{"compound": "cristobalite-like GeSe₂(110) surface", "space_group": "I4̄2d", "system": "terminated by a half layer of GeSe₂ over GeSe₂, from the bulk band edges", "method": "r²SCAN+rVV10", "CBM depth below vacuum [eV]": 4.3}
{"compound": "Ag₂Ga₂Te₃Se(111̄) surface", "space_group": "C2", "system": "terminated by Te over AgGa, from the bulk band edges", "method": "r²SCAN+rVV10", "CBM depth below vacuum [eV]": 4.5}
{"compound": "ScCrF₆(100) surface", "space_group": "Fm3̄m", "system": "terminated by F over ScCrF₄, from the bulk band edges", "method": "HSE06", "CBM depth below vacuum [eV]": 4.6}
{"compound": "Ba₂YTaO₆(100) surface", "space_group": "Fm3̄m", "system": "terminated by O over 2 Ba, from the bulk band edges", "method": "r2SCAN", "CBM depth below vacuum [eV]": 0.3}